Computed values

With HSE12s, we obtain for In2Ti4C [I4_1/amd] a density of states within about 0.4 eV of the Fermi energy of 0.579 states/eV per atom.